DFT results

Al2As3B2P [Cm, No. 8] by DFT (LDA) -> calculated lowest direct band-gap energy E_dir 0.471 eV
PtIn2 [Fm-3m] by DFT-r2SCAN -> lattice constant a 6.406 angstrom, mass density 10.73 g/cm3, mean NN distance 2.774 angstrom [expt.: a = 6.353 Å (fluorite), density 10.94 g/cm³ (damiaoite)]
ε1-Cu3Ge [Pmmn, No. 59], (010) plane strained biaxially by +3%, remaining dimensions unchanged by DFT-r2SCAN -> lowest ω_opt(Γ) (< 0 if imaginary) 86.78 cm⁻¹
Pt3Sb [P63/mmc, No. 194] by DFT-HSE06 -> electronic DOS in a window of about ±0.2 eV centered on the Fermi energy 0.386 states/eV per atom
CaPdTe [F-43m, No. 216] by PET-OMat-S (machine-learned potential) -> lowest ω_opt(Γ) (< 0 if imaginary) 84.62 cm⁻¹
AsBi2Sc4Te [Cmmm, No. 65] by SG4 -> volume per atom 24.1 Å³ per atom
BaLaNi2As2 [P-3m1] by DFT-HSE06 -> volume per atom 22.1 Å³ per atom
Al2NP [P3m1, No. 156] by vdW-DF2 -> Hill shear modulus 63.86 GPa, Young's modulus (Voigt–Reuss–Hill average) 158.4 GPa, elastic stiffness coefficient c11 183.9 GPa, elastic stiffness coefficient c12 55.04 GPa, elastic stiffness coefficient c13 53.09 GPa
Ag2SSe3SnZn [Cm, No. 8] by DFT-PBEsol -> volume per atom 24.7 Å³ per atom
Br5Cs2ITi [I4mm, No. 107], (110) plane strained biaxially by +1%, remaining dimensions unchanged by DFT-PBEsol (remark: without LO-TO splitting) -> maximum zone-center phonon frequency (no LO-TO splitting) 253 cm⁻¹
NaNiS4Ti [Cm, No. 8], at 2.5 GPa by DFT-PBEsol -> lowest ω_opt(Γ) (< 0 if imaginary) 87.00 cm⁻¹
In2S2Se [Imm2, No. 44] by DFT-PBEsol -> lowest ω_opt(Γ) (< 0 if imaginary) 10.73 cm⁻¹
HNSr2 [P-3m1, No. 164] by HISS+SOC -> lowest ω_opt(Γ) (< 0 if imaginary) 113.8 cm⁻¹
rock-salt YSb [Fm-3m] by DFT-r2SCAN -> Poisson's ratio (Hill) 0.238, longitudinal sound velocity vl (polycrystalline) 4.506 km s⁻¹, vt (polycrystal) 2.641 km s⁻¹, θD from elastic constants 280.8 K
BiEr2N2 [I4/mmm, No. 139], at the lattice parameters of Er2BiO2 by DFT-PBEsol -> mean NN distance 2.453 angstrom, ⟨dNN⟩ (N site, 4-fold coordination) 2.168 angstrom
Al4As3B2P3 [P3m1, No. 156] by r2SCAN+D4 -> formation energy per atom -0.24 eV per atom
SnGe2S6 [C2/c], on the lattice of SnGe2Se6 by GLLB-SC -> calculated lowest direct band-gap energy E_dir 3.114 eV
V3W5 [P4/mmm] by DFT-HSE06 -> formation energy per atom -0.11 eV per atom
NaLiCdTiO4 [I-4], +3% biaxial strain in the (001) plane by M08-SO -> calculated lowest direct band-gap energy E_dir 7.841 eV
RhSnZn [F-43m, No. 216] by DFT-PBEsol -> volume per atom 18.4 Å³ per atom
AsBiMgO4 [Cm, No. 8] by DFT-r2SCAN -> average nearest-neighbor distance around Bi (CN = 3) 2.139 angstrom, average nearest-neighbor distance around As (CN = 3) 1.922 angstrom
Ag3AlLa2 [Cm, No. 8] by PET-OMat-S (machine-learned potential) -> volume per atom 24.4 Å³ per atom
In2AsN [P4/mmm] by DFT-HSE06 -> electronic DOS in a window of about ±0.2 eV centered on the Fermi energy 0.317 states/eV per atom, average electron speed at the Fermi level 5.716 10⁵ m/s
Ga2In3P2Sb3 [R3m, No. 160], +1% [0001] uniaxial strain by SevenNet-l3i5 (machine-learned potential) (remark: without LO-TO splitting) -> maximum zone-center phonon frequency (no LO-TO splitting) 311 cm⁻¹
Al2GeO8Sc2 [C2/m, No. 12] by DFT-PBEsol -> volume per atom 10.5 Å³ per atom
Ag2AlY [P63/mmc, No. 194] by DFT-PBEsol -> electron-phonon resistivity at 300 K 23.2 uOhm cm
NbCr7 [I4/mmm] by r2SCAN+rVV10 (remark: doubtful: a missing or small moment may come from starting with too little spin, or none) -> formation energy per atom 0.29 eV per atom
AgAuSn8 [C222], +1% biaxial strain in the (100) plane by r2SCAN+SOC -> electronic DOS in a window of about ±0.2 eV centered on the Fermi energy 0.426 states/eV per atom, direction-averaged in-plane stress σip (positive for tension) 0.896 GPa
Ga4InRhY [P4/mmm, No. 123] by DFT-r2SCAN -> formation energy per atom -0.61 eV per atom
ordered Mg0.5Hg0.5Te [I-42d, No. 122], at 2 GPa by DFT-HSE06 (remark: without LO-TO splitting) -> maximum zone-center phonon frequency (no LO-TO splitting) 274 cm⁻¹
AlSiTi [P-62m, No. 189] by DFT-HSE06 (remark: doubtful: it includes the strain energy of another functional's geometry) -> formation energy per atom -0.44 eV per atom
tetragonal SiS2 [I-42d] by DFT-PBEsol -> low-frequency dielectric constant 7.9